First-principles data

## monoclinic Ca3YPt4Cd2 (No. 5)
DFT (r2SCAN) results
avg. distance from Ca to its 15 NNs: 3.366 Å
avg. distance from Y to its 15 NNs: 3.352 Å